{"formula": "TiSi₂ (titanium disilicide)", "sg": "Fddd, no. 70", "case": "Ar randomly substituted for Si, defect-to-lattice-site ratio 2.9:100, corresponding to 4% of the silicon positions", "xc": "DFT-PBEsol", "minimum interatomic distance r_min for Ar-Ar pairs [Å]": 2.61, "d_min(Ar–Ti) [Å]": 2.38, "d_min(Ar–Si) [Å]": 2.69, "minimum interatomic distance r_min for Ti-Ti pairs [Å]": 3.02, "d_min(Ti–Si) [Å]": 2.46, "minimum interatomic distance r_min for Si-Si pairs [Å]": 2.36}